{"compound": "third transition state in the aqueous cleavage of the Si-H bond of Si(OH)3-H by water (helped by NH3)", "system": "3 further explicit waters, etchant at 1 mol/L, associative path; at this point: H transfer", "method": "ωB97M-V/SMD//B3LYP-D4", "intrinsic atomic orbital charge on the central Si [e]": 1.91, "intrinsic atomic orbital charge on the leaving H [e]": -0.43}
{"compound": "third activated complex of the reaction in which HF splits the silicon–germanium bond of Si(GeH₃)(OH)₂-GeH₃ (a cluster mimicking SiGe) in aqueous solution", "system": "6 further explicit waters, etchant at 1 mol/L, associative path; at this point: H transfer", "method": "ωB97M-V/SMD//B3LYP-D4", "intrinsic atomic orbital charge on the central Si [e]": 1.59, "intrinsic atomic orbital charge on the leaving Ge [e]": -0.19}
{"compound": "second intermediate in the aqueous cleavage of the Si-Si bond of Si(NH2)3-SiH3 (a cluster model of silicon-rich nitride) by water", "system": "3 further explicit waters, in pure water, associative path; at this point: with the bond broken and a new group on the center", "method": "ωB97M-V/SMD//B3LYP-D4", "intrinsic atomic orbital charge on the central Si [e]": 1.83, "intrinsic atomic orbital charge on the leaving Si [e]": -0.23, "Si-O Wiberg bond order (new bond)": 0.78}
{"compound": "the fourth transition state in the aqueous cleavage of the Si-Si bond of SiF3-SiH2SiH3 (a cluster model of silicon) by OH⁻", "system": "3 further explicit waters, etchant at 1 mol/L, associative path; at this point: 2 H transfers", "method": "ωB97M-V/SMD//B3LYP-D4", "intrinsic atomic orbital charge on the central Si [e]": 2.10, "intrinsic atomic orbital charge on the leaving Si [e]": -0.36}
{"compound": "the third transition state in the aqueous cleavage of the Si-Si bond of SiH2(SiH3)-SiH3 (a cluster model of silicon) by F⁻", "system": "4 further explicit waters, etchant at 1 mol/L, associative path; at this point: 2 H transfers", "method": "ωB97M-V/SMD//B3LYP-D4", "intrinsic atomic orbital charge on the central Si [e]": 0.90, "intrinsic atomic orbital charge on the leaving Si [e]": 0.01}
{"compound": "fourth transition state (TS4) of HF₂⁻ attack on the Si-Ge bond of the SiGe model cluster Si(OH)F₂-GeH₃ in water", "system": "3 further explicit waters, etchant at 1 mol/L, associative path; at this point: H transfer", "method": "ωB97M-V/SMD//B3LYP-D4", "intrinsic atomic orbital charge on the central Si [e]": 2.08, "intrinsic atomic orbital charge on the leaving Ge [e]": -0.37}
{"compound": "third transition state in the aqueous cleavage of the Si-Si bond of Si(OH)3-SiH2PH2 (a cluster model of phosphorus-doped silicon) by water", "system": "3 further explicit waters, in pure water, associative path; at this point: 2 H transfers", "method": "ωB97M-V/SMD//B3LYP-D4", "intrinsic atomic orbital charge on the central Si [e]": 1.95, "intrinsic atomic orbital charge on the leaving Si [e]": -0.15}
{"compound": "the second intermediate in the aqueous cleavage of the Si-Si bond of SiF3-SiH2F (a cluster model of silicon) by OH⁻", "system": "3 further explicit waters, etchant at 1 mol/L, associative path; at this point: with the bond broken and a new group on the center", "method": "ωB97M-V/SMD//B3LYP-D4", "intrinsic atomic orbital charge on the central Si [e]": 2.12, "intrinsic atomic orbital charge on the leaving Si [e]": 0.23, "Si-O Wiberg bond order (new bond)": 0.90}